PBE gives Nb₂AsP [#7] (-2.25% biaxial strain parallel to (001)) a theoretical bandgap of 0.00 eV.